DFT results

According to DFT-r2SCAN, W substituting for Ni at the Σ3 (111)[1-10] symmetric tilt grain boundary in NiAl with the CsCl structure (Ni substitutional site, 1.2 Å off the boundary plane, 1 solute/0.57 nm²) (remark: not checked against measurements) has a bulk-to-segregation-site energy difference for the solute, substitutional in bulk NiAl as reference (negative = exothermic segregation) of 0.40 eV.